At the DFT (PBE) level, the (100) surface of RhNiAs in P4/nmm (5.3 Å thick film) shows a work function of 4.88 eV.
At the PET-MAD-S 1.6 (machine-learned potential) level, the (110) surface of nickel dioxide in I4/m (20.0 Å thick film) shows a specific surface energy of 0.75 J m⁻².